Computed values

We ran r2SCAN on a neutral aluminum-on-arsenic antisite defect (site 4 of 6) in In5AlAs6 in #156 (36-atom cell, from the pure elements) and found that its formation energy is 2.63 eV.
We ran LDA on a neutral Ga vacancy (next to 1 In and 3 Se) in InGa3Se3S in R3m (32-atom cell, from the pure elements) (remark: doubtful: it includes the strain energy of another functional's geometry) and found that its formation energy is 2.42 eV.
We ran r2SCAN+D4 on a neutral sulfur vacancy (site 2 of 5) in Cd2Zn3S5 in #8 (30-atom cell, from the pure elements) and found that its formation energy is 3.80 eV.
When neutral interstitial molybdenum in Mo3Se3I in #148 (28-atom cell, from the pure elements) is calculated with HSE06 (remark: doubtful: it includes the strain energy of another functional's geometry), the formation energy is 1.09 eV.
We ran PET-MAD-S 1.6+D3(BJ) (machine-learned potential) on a neutral interstitial hydrogen atom in InGa2Al3Sb6 in #8 (36-atom cell, from the pure elements) and found that its formation energy is 1.12 eV.
We ran HSE06 on a neutral sulfur vacancy (site 1 of 6) in Zn4S3Se in #8 (32-atom cell, from the pure elements) and found that its formation energy is 3.95 eV.
We ran r2SCAN on a neutral iridium vacancy in IrIn5 in #140 (24-atom cell, Ir-rich) (remark: doubtful) and found that its formation energy is 1.46 eV.
We ran PBEsol on a neutral Ni vacancy (next to 2 Co, 3 Ni and 6 Si) in Co3Ni3Si4 in Pmm2 (30-atom cell, from the pure elements) and found that its formation energy is 1.70 eV.
We ran PBEsol on a neutral tin-on-indium antisite defect (site 1 of 4) in Au5Ag3In6Sn2 in #25 (32-atom cell, from the pure elements) and found that its formation energy is -0.06 eV.
When a neutral Sn interstitial in CuRh2Sn2 in Pmma (30-atom cell, from the pure elements) is calculated with PBEsol, the formation energy is 0.54 eV.
We ran r2SCAN+SOC on a neutral antimony vacancy in Hf3Zr3CoSb2 in #189 (27-atom cell, from the pure elements) (remark: doubtful: it includes the strain energy of another functional's geometry) and found that its formation energy is 4.41 eV.
We ran r2SCAN+rVV10 on a neutral palladium-on-bromine antisite defect in K5PdO2Br in #123 (36-atom cell, from the pure elements) and found that its formation energy is 5.02 eV.
We ran r2SCAN on a neutral Al vacancy (site 3 of 4) in Ga2Al4N5P in P3m1 (36-atom cell, from the pure elements) and found that its formation energy is 7.19 eV.
When a neutral Ga vacancy (site 3 of 6) in Ga6P2AsSb3 in P1 (24-atom cell, from the pure elements) is calculated with PET-MAD-S 1.6+D3(BJ) (machine-learned potential), the formation energy is 2.70 eV.
When a neutral palladium vacancy in Ca2RhPdN in #123 (40-atom cell, from the pure elements) is calculated with r2SCAN+SOC (remark: doubtful: it includes the strain energy of another functional's geometry), the formation energy is 0.48 eV.
We ran LDA on a neutral bismuth vacancy in Ti4SnBiN2 in #187 (32-atom cell, from the pure elements) (remark: doubtful: it includes the strain energy of another functional's geometry) and found that its formation energy is 1.11 eV.
We ran r2SCAN on a neutral titanium vacancy in TiCoAl4 in #38 (36-atom cell, from the pure elements) and found that its formation energy is 1.70 eV.
We ran r2SCAN on a neutral Br vacancy in La5Sn3Br in P63/mcm (36-atom cell, from the pure elements) and found that its formation energy is 3.69 eV.
When a neutral magnesium-on-indium antisite defect in SrMg2InGe in #107 (25-atom cell, from the pure elements) is calculated with TM (remark: doubtful: it includes the strain energy of another functional's geometry), the formation energy is 0.57 eV.
When a neutral interstitial helium atom in RbGeVCl6 in #149 (27-atom cell, from the pure elements) is calculated with r2SCAN, the formation energy is 0.04 eV.
When a neutral cadmium vacancy in CdI3 in #5 (32-atom cell, Cd-rich) is calculated with r2SCAN+D3(BJ), the formation energy is 3.38 eV.
We ran rVV10 on a neutral niobium vacancy in NbSeBr3 in #13 (40-atom cell, from the pure elements) and found that its formation energy is 3.91 eV.
We ran HSE06 on a neutral N vacancy (site 4 of 8) in ScGa5Al2N8 in Cm (32-atom cell, from the pure elements) (remark: doubtful: it includes the strain energy of another functional's geometry) and found that its formation energy is 4.88 eV.
When a neutral antimony vacancy (5-fold site) in Ca2Rh4InSb3 in #115 (30-atom cell, from the pure elements) is calculated with BEEF-vdW (remark: doubtful: it includes the strain energy of another functional's geometry), the formation energy is 2.72 eV.